Computed values

Al7BN8 (Cm), Ti on Al's site, an ordered alloy, on the 4b site with 4 N neighbours at a mean 1.90 Å, with the pure elements as reservoirs
functional: rev-vdW-DF2 with HSE06 band edges
remark: not checked against measurements
defect formation energy at mid-gap: 0.38 eV
thermodynamically stable charge state at E_F = E_VBM + E_g/2: 1 e